Computed values

| compound | case | method | remark | result |
|---|---|---|---|---|
| 4H-SiC | Pt at the Si position, at the h site of Si, total magnetic moment 1 μ_B for q = +1 and 2 μ_B for q = 0 | DD-r2SCAN | the spin is unsure; such values missed their lab check | reorganisation energy λ for q = +1, starting at the q = 0 equilibrium geometry 0.29 eV; Huang–Rhys factor on the q = +1 potential energy surface, starting from the q = 0 structure 4.6; effective harmonic phonon energy of the q = +1 potential energy curve in the +1/0 configuration coordinate diagram 51 meV; reorganisation energy λ for q = 0, starting at the q = +1 equilibrium geometry 0.30 eV; Huang–Rhys factor on the q = 0 potential energy surface, starting from the q = +1 structure 4.6; effective harmonic phonon energy of the q = 0 potential energy curve in the +1/0 configuration coordinate diagram 55 meV |
| InP(110) (clean surface) | surface In atom (bonded to 3 P, and to S of the adsorbate; 0.4 Å below the adsorbate-free surface's top heavy atom) beside intact adsorbed EtSH, adsorption density 0.68 nm⁻² | r2SCAN ΔSCF on r2SCAN+rVV10 geometries | its lab check passed, but had no case like this | ΔBE(In 3d5/2) vs. the substrate peak 0.08 eV; initial-state term of ΔE_B(In 3d5/2) relative to the substrate line -0.10 eV; final-state component of the In 3d5/2 CLS (referenced to the substrate line) 0.18 eV |